Calculated properties

compound & case & theory & remark & result \\
\hline
fluorinated α-Al2O3(0001), with 10.2 F per nm² & ligand transfer F* + BCl3 → Cl* + BFCl2, which hands Cl to a top Al atom (originally bonded to 2 O and 2 F), 1.37 nm² cell & RPBE//r²SCAN+rVV10 & not checked against measurements; the starting site has a lower form & E$_{ads}$ of the reactant prior to reaction (more negative = stronger binding) 0.49 eV; reaction energy at infinite separation of both reactants and products -0.29 eV; energy change from the separated reactants to the products as adsorbed, desorption not included 0.21 eV; product desorption energy -0.49 eV \\
bare Au(111) & etch step HCl(g) → Cl (on 3 Au) + H (on 1 Au) (HCl breaking its H-Cl bond), 1.16 nm² cell & r²SCAN+rVV10 & not checked against measurements & E$_{ads}$ of the reactant prior to reaction (more negative = stronger binding) -0.26 eV; reaction energy relative to the separated reactants -0.09 eV \\
β-Ga$_2$O$_3$(010), hydroxylated, terminal OH 5.8 nm⁻², bridging OH 5.8 nm⁻² & reaction O-H* + Ga(acac)3 → O-Ga(acac)2* + Hacac (first ligand exchange), 1.37 nm² cell & rev-vdW-DF2//r²SCAN+rVV10 & not checked against measurements; a bond of the adsorbed molecule has already changed; that state lies past the path's highest saddle & adsorption energy before reaction, E(adsorbed) − E(separated) -1.11 eV \\
Ni(111) clean surface & reaction N2H4 → NHNH2* + H* (dissociative adsorption), 0.83 nm² cell & r²SCAN+rVV10 & not checked against measurements & adsorption energy before reaction, E(adsorbed) − E(separated) -1.45 eV; reaction energy from separated reactants to product -2.00 eV \\
OH-terminated α-cristobalite SiO$_2$(101) with 4.9 OH nm⁻² as single silanols & reaction Al-O-H* + SiCl4 → Al-O-SiCl3* + HCl (next cycle's ligand exchange; following O-H* + AlMe3 → O-AlMe2* + CH4 and then O-AlMe2* + H2O → O-AlMe(OH)* + CH4 and then O-AlMe(OH)* + H2O → O-Al(OH)2* + CH4; the grafted Al is bonded to one O and one OH of the surface), 1.63 nm² cell & HSE06-D3(BJ)//r²SCAN+rVV10 & not checked against measurements; the starting surface has a lower form & E(pre-reaction complex) − E(surface) − E(gas-phase reactant) -0.58 eV; energy of reaction ΔE$_r$ (reactants and products both separated) -0.83 eV; net energy change for adsorption plus surface reaction, starting from separated reactants and excluding product desorption -1.11 eV; desorption energy of the gas-phase product 0.28 eV \\
bare monoclinic HfO2(-111) & reaction GaEt3 → GaEt2* + Et* (dissociative adsorption), 1.31 nm² cell & ωB97M-V//r²SCAN+rVV10 & not checked against measurements & adsorption energy before reaction, E(adsorbed) − E(separated) -1.95 eV; reaction energy from separated reactants to product -1.48 eV; reaction energy ΔE, separated reactants → product, at the most favorable site found -1.75 eV \\
LiF (100) & ligand transfer F* + SiHCl3 → Cl* + SiHFCl2, which hands Cl to a top Li atom (originally bonded to 5 F), 1.18 nm² cell & rev-vdW-DF2//r²SCAN+rVV10 & not checked against measurements & E$_{ads}$ of the reactant prior to reaction (more negative = stronger binding) -0.28 eV; reaction energy at infinite separation of both reactants and products -0.10 eV; energy change from the separated reactants to the products as adsorbed, desorption not included -0.43 eV; product desorption energy 0.33 eV \\
(0001) surface of β-Si$_3$N$_4$ covered with NH$_2$ (6.0 nm⁻²) and NH (6.0 nm⁻²) & reaction N-SiH2(NHtBu)* + H → N-SiH(NHtBu)* + H2 (hydrogen abstraction by a radical; following N-H* + SiH2(NHtBu)2 → N-SiH2(NHtBu)* + tBuNH2; the grafted Si is bonded to one NH of the surface), 1.50 nm² cell & HSE06-D3(BJ)//r²SCAN+rVV10 with a CCSD(T) cluster correction & not checked against measurements; no other adsorption site was searched & E(pre-reaction complex) − E(surface) − E(gas-phase reactant) -0.04 eV \\
clean (10-10) surface of AlN & reaction Al(CH3)3(g) → Al(CH3)2* + CH3* (dissociative adsorption; Al(CH3)2 goes to the N atom and CH3 to the Al atom) at two top atoms that face each other across a trough (bare Al and bare N), 1.23 nm² cell & ωB97M-V//r²SCAN+rVV10 & not checked against measurements & adsorption energy before reaction, E(adsorbed) − E(separated) -3.06 eV; reaction energy from separated reactants to product -3.40 eV \\
Ge(100)-(2×1) with each dimer carrying SH on one atom and H on the other, SH always on the same side of the row & reaction S-H* + Ti(NMe2)4 → S-Ti(NMe2)3* + HNMe2 (first ligand exchange), 1.28 nm² cell & HSE06-D3(BJ)//r²SCAN+rVV10 with a ωB97M-V cluster correction & not checked against measurements & adsorption energy before reaction, E(adsorbed) − E(separated) -0.83 eV; E$_{rxn}$ (separated products vs. separated reactants) -0.89 eV; E$_{rxn}$ with the gaseous product still adsorbed, relative to the separated reactants -1.42 eV; desorption energy of the gaseous product 0.53 eV \\
hydroxylated bixbyite In$_2$O$_3$(111) with 3.4 bridging OH/nm² & reaction O-H* + SiH2(NEt2)2 → O-SiH2(NEt2)* + HNEt2 (first ligand exchange), 1.78 nm² cell & RPBE//r²SCAN+rVV10 & not checked against measurements; a more strongly bound state lies off this path & adsorption energy before reaction, E(adsorbed) − E(separated) 0.95 eV \\
4H-SiC(0001), with one H on each top Si atom & reaction Si-H* + InMe3 → Si-InMe2* + CH4 (ligand exchange on a hydrogen-ended surface), 0.98 nm² cell & HSE06-D3(BJ)//r²SCAN+rVV10 with a CCSD(T) cluster correction & not checked against measurements; on the hexagonally stacked one of this polytype's two terraces & E(pre-reaction complex) − E(surface) − E(gas-phase reactant) -0.55 eV; energy of reaction ΔE$_r$ (reactants and products both separated) -1.03 eV; net energy change for adsorption plus surface reaction, starting from separated reactants and excluding product desorption -1.20 eV; desorption energy of the gas-phase product 0.17 eV \\
hydroxylated hexagonal La$_2$O$_3$(0001) with a surface OH concentration of 10.0 × 10¹⁴ cm⁻² & reaction O-H* + Zr(NEtMe)4 → O-Zr(NEtMe)3* + HNEtMe (first ligand exchange), 1.20 nm² cell & rev-vdW-DF2//r²SCAN+rVV10 & not checked against measurements & adsorption energy before reaction, E(adsorbed) − E(separated) -1.54 eV; E$_{rxn}$ (separated products vs. separated reactants) -2.03 eV; E$_{rxn}$ at the most stable site found (separated products vs. separated reactants) -2.20 eV; E$_{rxn}$ with the gaseous product still adsorbed, relative to the separated reactants -1.76 eV \\
fivefold site of ScF$_3$(100) & ligand transfer F* + GeCl4 → Cl* + GeFCl3, which hands Cl to a top Sc atom (originally bonded to 5 F), 1.62 nm² cell & HSE06-D3(BJ)//r²SCAN+rVV10 & not checked against measurements & E$_{ads}$ of the reactant prior to reaction (more negative = stronger binding) -0.57 eV; reaction energy at infinite separation of both reactants and products 0.22 eV; energy change from the separated reactants to the products as adsorbed, desorption not included -0.47 eV; product desorption energy 0.69 eV \\
clean (110) surface of InP & reaction H2 → H* + H* (dissociative adsorption), 1.47 nm² cell & rev-vdW-DF2//r²SCAN+rVV10 & not checked against measurements & adsorption energy before reaction, E(adsorbed) − E(separated) -0.07 eV; reaction energy from separated reactants to product 0.25 eV; reaction energy ΔE, separated reactants → product, at the most favorable site found -0.17 eV \\
Si(110), with one F on each top Si atom & etch step (*Si)(*SiF)2SiF + Cl2(g) → (*Si)(*SiF)SiClF + *SiClF (Cl2 breaking the Si-Si chain bond), 1.25 nm² cell & r²SCAN+rVV10 & not checked against measurements & E$_{ads}$ = E(surface + reactant) − E(surface) − E(reactant) -0.28 eV; product energy relative to the separated reactants -1.80 eV \\
clean (110) surface of InSb & reaction AsH3(g) → AsH2* + H* (dissociative adsorption; AsH2 goes to the In atom and H to the Sb atom) at two bonded surface atoms (bare In and bare Sb), 1.80 nm² cell & RPBE//r²SCAN+rVV10 & not checked against measurements & adsorption energy before reaction, E(adsorbed) − E(separated) -0.04 eV; reaction energy from separated reactants to product 0.34 eV; reaction energy ΔE, separated reactants → product, at the most favorable site found 0.04 eV \\
Si$_{0.5}$Ge$_{0.5}$(100), OH-terminated Si and H-terminated Ge in each dimer, on alternate sides of the row & etch step (*GeH)(*Si)2Si(OH) + HF(g) → (*Si)2SiF(OH) + *GeH2 (HF breaking the Si-Ge dimer bond), at a site where one Si atom starts bonded to O at 1.66, Si at 2.35, Si at 2.37, Ge at 2.47 Å, 1.22 nm² cell & r²SCAN+rVV10 & not checked against measurements; one random arrangement of the alloy & E$_{ads}$ of the reactant prior to reaction (more negative = stronger binding) -0.69 eV; reaction energy relative to the separated reactants -1.57 eV \\
otherwise clean GaN(10-10) & reaction NH3(g) + CH3* → NH2* + CH4(g) (exchange with a surface group; the molecule's H atom bonds to the surface group's C atom, and the rest of the molecule stays on the surface) at a surface B atom next to N, a neighbouring N bears H, 1.32 nm² cell & ωB97M-V//r²SCAN+rVV10 & not checked against measurements & adsorption energy before reaction, E(adsorbed) − E(separated) -1.65 eV; E$_{rxn}$ (separated products vs. separated reactants) -0.73 eV; E$_{rxn}$ with the gaseous product still adsorbed, relative to the separated reactants -1.05 eV; desorption energy of the gaseous product 0.32 eV \\
zinc blende ZnS(110), unpassivated & etch step *ZnBr + HBr(g) → *ZnBr-Br + H (on 1 S), where Br is shared with Zn (HBr splitting its H-Br bond; once the site has reacted with 1 HBr), 1.22 nm² cell & RPBE//r²SCAN+rVV10 & not checked against measurements & E$_{ads}$ of the reactant prior to reaction (more negative = stronger binding) -0.29 eV; reaction energy relative to the separated reactants -0.34 eV \\
a-InGaZnO$_4$ slab with a surface OH concentration of 6.9 per nm² & reaction O-H* + InCp → O-In* + CpH (first ligand exchange), 1.16 nm² cell & rev-vdW-DF2//r²SCAN+rVV10 & not checked against measurements; a ligand has slipped in that state; one patch of a glass that a learned potential made & E(pre-reaction complex) − E(surface) − E(gas-phase reactant) -0.78 eV \\
hydroxylated wurtzite ZnO(0001) surface with a bridging OH density of 5.6 nm⁻² & reaction O-ZnEt* + O → O-ZnO* + Et (ligand's substitution by a radical; following O-H* + ZnEt2 → O-ZnEt* + C2H6; the grafted Zn is bonded to one O and one OH of the surface), 1.08 nm² cell & RPBE//r²SCAN+rVV10 & not checked against measurements; charge probably enters the slab's conduction band, so it's sensitive to the k-mesh and method; its electronic state is in doubt; the polar slab has an unscreened field; the surface has already gained unpaired spins & adsorption energy before reaction, E(adsorbed) − E(separated) -1.72 eV \\
fivefold site of GaF$_3$(01-12) & ligand transfer F* + SiHCl(CH3)2 → H* + SiFCl(CH3)2, which hands H to a top Ga atom (originally bonded to 5 F), 2.01 nm² cell & ωB97M-V//r²SCAN+rVV10 & not checked against measurements & E$_{ads}$ of the reactant prior to reaction (more negative = stronger binding) -1.10 eV; reaction energy at infinite separation of both reactants and products -0.12 eV; energy change from the separated reactants to the products as adsorbed, desorption not included -1.00 eV; product desorption energy 0.88 eV \\
adsorbate-free GaSb(110) & etch step *GaCl + HCl(g) → *GaCl-Cl + H (on 1 Sb) (HCl splitting its H-Cl bond; once the site has reacted with 1 HCl), 1.58 nm² cell & RPBE//r²SCAN+rVV10 & not checked against measurements & E$_{ads}$ = E(surface + reactant) − E(surface) − E(reactant) -0.10 eV \\